Calculated properties

## XeC2O4F2 (space group C2/m, monoclinic), at 0.5 GPa
HSE06+D3(BJ) results
calculated smallest direct gap: 5.494 eV